Calculations on a surface Ta atom (bonded to 2 H and 10 Ta, and to Si of the adsorbate; 0.1 Å above the adsorbate-free surface's top heavy atom) beside the adsorbed product of the step SiH3* → SiH2* + H* (earlier: SiH4 dissociates at its bond to H) on bare Ta(110) (coverage 0.81 per nm²) with r2SCAN+rVV10 (remark: the product may have lower forms) yield a shortest bond length Ta-H of 2.04 Å, a longest bond length Ta-H of 2.07 Å, a shortest bond length Ta-Ta of 2.84 Å, a longest bond length Ta-Ta of 3.38 Å and a bond length Ta-Si (to the adsorbate) of 3.00 Å.